Compound  Space group  Case  Functional  Remark  Result  lab value
Fe3 Li5 O8  F222  gap: HSE06, wavelength: 589, thickness: 500  r2SCAN+U with independent particles and HSE06's gap, where absorption reaches 1 per μm  by direct transitions alone, 0.12 eV above the indirect gap  photon energy at α = 1 × 10⁴ cm⁻¹ 2.02 eV  -
Cs2NaAcI6  C2/m  -  r2SCAN+rVV10  -  magnetic moment per atom 0.00 μB/atom  -
B1 Be1 Li1 N2  P3m1  -  r²SCAN  -  magnetic moment per atom 0.00 μB/atom  -
S1 Tl1  Immm  -  HSE  -  computed minimum direct energy gap 1.67 eV  S1 Tl1 (S1 Tl1 II, α-NaFeO2 type, R-3m): optical gap = 1.0 eV (298 K, high-pressure phase retained at ambient pressure, uncertainty 0.1 eV, optical absorption)
C1 Cr3 P1  Cmcm  -  r²SCAN  -  maximum local moment m_max 2.08 μ_B; magnetisation μ_0M 0.00 T; magnitude of the spin polarization at the Fermi level 0.0 %; min(E_non-FM) − E_FM -83 meV per magnetic atom  -
Cs1 Fe1 Ge1 O4  Cm  -  GGA-PBE  -  ΔH_f -1.56 eV per atom  -
Cs2 O6 S2  P6₃mc  -  HSE  -  computed minimum direct energy gap 7.05 eV  -
In3 N5 Sn1 Zn1  Cm  -  HSE  -  computed E_gap 0.32 eV  -
Li2 O4 U1  C2/m  -  HSE  -  computed minimum direct energy gap 3.87 eV  -
I4 K1 Ni1  I4₁/a  -  r2SCAN+rVV10  -  magnetic moment per atom 0.00 μB/atom  -
(P4NHS4)(NH3)  P1  -  r2SCAN+D4  -  atomic volume 17.3 Å3/atom  -
C40 NbSi₂  P6₂22  -  r²SCAN  -  ΔH_f -0.54 eV per atom  formation enthalpy = -138.1 kJ/mol (hexagonal, 298 K)
Cu₂MnAl Heusler alloy  Fm3̄m  -  r²SCAN  -  density 6.74 g/cm3; ΔE vs. competing phases -5 meV per atom; cohesive energy 3.88 eV per atom; DOS at the Fermi level 0.30 per eV per atom  density = 6.55 g/cm³ (bcc, 298 K)
ZrCoPH  P4/nmm  -  r²SCAN  -  magnetic moment per atom 0.00 μB/atom  -
Cu1 Gd1 K1 O3  C2/m  -  r²SCAN  -  ΔH_f -2.23 eV per atom  -
Ca4 Cu3 P5 Zn2  P6₃/mmc  -  r²SCAN  -  density 4.07 g/cm3; ΔE vs. competing phases 0 meV per atom; cohesive energy 3.79 eV per atom  -
F12 P2 Ra1  P4̄m2  -  r2SCAN+rVV10  -  ΔH_f -3.15 eV per atom  -
Cl3 K1 Mg1  Pnma  -  HSE  -  computed minimum direct energy gap 6.27 eV  -
Nb7Co6  R-3m  -  GGA-PBE  -  magnetic moment per atom 0.00 μB/atom  -
Au1 K1  Pm3̄m  -  rev-vdW-DF2  -  atomic volume 30.0 Å3/atom  -
TiO4H4  Aea2  -  a learned potential, which relaxed it where DFT didn't  -  relaxed volume (MLIP only) 7.77 Å3/atom; formation energy from geometry optimization with a machine learning interatomic potential alone -1.704 eV per atom; energy above the convex hull after relaxation with a machine-learned potential alone 129 meV per atom  -
Na1 O8 S2 Tm1  P2₁/m  -  r²SCAN  -  density 4.29 g/cm3; ΔE vs. competing phases -18 meV per atom  -
Ca1 Mn1 O2  R3̄m  -  r2SCAN+U  -  density 4.30 g/cm3; ΔE vs. competing phases 22 meV per atom  -
Al2 Ga1 In3 O9  Cm  -  r²SCAN  -  magnetic moment per atom 0.00 μB/atom  -
Cl4 Hg3 Zn1  C2/m  -  r2SCAN+D4  -  lattice energy U_L 386.5 kJ/mol  -
Al2 La1 Pd2  P4/nmm  -  r²SCAN  -  density 6.83 g/cm3; ΔE vs. competing phases 0 meV per atom; cohesive energy 4.75 eV per atom; DOS at the Fermi level 0.71 per eV per atom  -
In1 Ru2 Sc6  Immm  -  r²SCAN  -  ΔH_f -0.45 eV per atom  -
Cd2 Ga1 Li1 S4  I4̄  -  r2SCANh  -  ΔH_f -1.03 eV per atom  -
Br6 Cl1 Hf2  C2  -  HSE  -  computed minimum direct energy gap 1.70 eV  -
H1 O1 Tl1  R3̄m  -  rev-vdW-DF2  -  density 6.82 g/cm3; ΔE vs. competing phases 36 meV per atom  H1 O1 Tl1 (phase not stated): density = 7.44 g/cm³ (298 K)
Ag2 C6 Cu1 N6 Na3  C2/m  -  r²SCAN  -  ΔH_f -0.03 eV per atom  -
S4 Tl5 Y1  P2/m  -  r2SCAN+rVV10  -  ΔE vs. competing phases 41 meV per atom  -